Relaxed structures from a DFT study of one impact of a neutral 75 eV Ar atom on fluorinated monoclinic HfO2(-111), with 18.3 F per nm²; incident along the normal, on a line that passes 1.14 Å from F 1.0 Å above the top and 1.30 Å from Hf 0.5 Å below the top

They can include metastable forms, forms that only their symmetry keeps from distorting, and reference structures, such as a clean host or a free molecule. Many lattices were held, and may come from another functional. Learned potentials proposed many of the starting structures, and made any amorphous part.

A slab after an impact (1 Ar, 44 F, 35 Hf and 48 O atoms), relaxed in r2SCAN with the first 45 atoms held:
128
Lattice="11.8704 0 0 -4.9449 11.0328 0 0 0 24.8" pbc="T T F"
F 9.338 1.95 2.002
F 3.736 5.632 2
F -1.868 9.308 2
F 6.496 1.331 2.55
F 0.893 5.012 2.549
F 7.156 8.689 2.55
F 2.478 2.905 2.79
F 8.741 6.584 2.793
F 3.136 10.257 2.793
F -0.059 2.375 2.91
F 6.208 6.051 2.912
F 0.603 9.726 2.913
F 7.902 3.656 3.112
F 2.297 7.333 3.113
F -3.308 11.009 3.113
F 10.588 0.273 3.436
F 4.982 3.952 3.436
F -0.624 7.63 3.437
O 4.238 0.622 3.831
Hf 9.644 2.478 3.787
O -1.368 4.301 3.831
Hf 4.039 6.155 3.787
O 4.898 7.978 3.832
Hf -1.566 9.832 3.787
Hf 6.326 0.195 4.047
Hf 0.721 3.875 4.045
Hf 6.986 7.552 4.046
Hf 3.796 2.488 4.232
Hf -1.809 6.166 4.234
Hf 4.457 9.844 4.234
F 8.348 0.873 4.5
F 2.743 4.551 4.499
F -2.862 8.229 4.502
Hf 0.484 0.349 4.714
Hf 6.749 4.027 4.713
Hf 1.144 7.705 4.713
F 1.806 2.053 4.871
O 5.873 2.157 4.941
F 8.072 5.729 4.874
O 0.267 5.835 4.941
F 2.467 9.407 4.875
O 6.533 9.512 4.942
O -0.677 2.062 5.205
O 5.588 5.74 5.205
O -0.017 9.419 5.206
O 2.896 6.916 5.441
O 8.514 3.203 5.496
O -2.731 10.609 5.5
O 3.826 2.916 6.163
O -1.789 6.546 6.188
O 4.475 10.295 6.16
O 6.555 0.166 6.46
O 0.987 3.929 6.49
O 7.248 7.51 6.45
O 0.187 0.261 6.813
O 6.477 3.933 6.804
O 0.883 7.625 6.832
Hf 5.497 1.96 7.08
Hf -0.146 5.678 7.14
Hf 6.151 9.302 7.073
Hf -0.202 2.316 7.32
Hf 5.972 5.955 7.311
O 4.87 7.76 7.292
O 4.173 0.434 7.386
O -1.367 4.068 7.421
O -1.593 9.061 7.449
Hf 0.334 9.685 7.358
O 3.979 5.375 7.472
Hf 2.939 7.161 7.467
Hf -2.76 10.857 7.549
Hf 8.521 3.478 7.578
Hf 8.337 0.111 7.7
Hf 2.748 3.772 7.694
Hf -2.848 7.464 7.713
O 9.709 1.652 7.838
O 1.866 1.895 7.882
O 8.064 5.518 7.978
O 2.509 9.211 8.007
O 7.216 1.881 8.235
O -3.988 9.153 8.255
O 1.606 5.617 8.367
O 5.186 10.194 8.622
O 4.55 3.002 8.652
O -1.11 6.583 8.752
O -0.198 2.252 9.411
O 5.906 5.997 9.363
O 0.591 10.087 9.41
O 0.992 0.084 9.539
O 3.261 7.273 9.632
O 8.448 3.639 9.691
O 8.135 0.067 9.824
O 8.572 7.273 9.774
O 2.321 3.657 9.851
Hf 10.594 0.597 9.994
F 3.464 1.028 10.006
Hf 7.684 5.452 10.121
O -1.769 9.181 10.104
Hf 2.388 9.226 10.103
F 0.848 7.633 10.165
Hf 2.049 5.739 10.427
F 6.274 8.257 10.435
Hf 1.525 1.799 10.477
Hf -3.79 9.288 10.52
Hf 4.361 3.189 10.59
Hf 7.768 1.977 10.719
Hf -1.362 7.213 10.695
F 5.612 1.409 10.813
F 6.303 3.767 10.847
O 3.965 5.106 11.051
O 9.582 1.654 11.219
F 0.166 5.606 11.195
Hf 4.832 6.991 11.226
Hf -0.528 10.444 11.199
F 4.018 8.98 11.337
F -2.442 5.617 11.401
F 6.452 10.407 11.42
F -2.757 10.832 11.673
F 6.694 6.089 11.786
F 1.483 9.985 11.763
F 3.05 2.476 11.947
F 0.375 1.877 11.975
F 2.534 6.914 11.985
F -3.068 8.146 12.041
F -0.491 8.497 12.09
F 7.347 2.186 12.561
F 4.414 0.267 12.896
F 4.922 7.205 13.093
Ar 10.12 3.719 14.037

A free molecule (4 F and 1 Hf atoms), relaxed in r2SCAN:
5
pbc="F F F"
Hf -0.002 0.002 -0.018
F 0.69 -0.397 -1.736
F -1.475 1.184 -0.151
F 1.314 0.808 1.065
F -0.527 -1.598 0.84
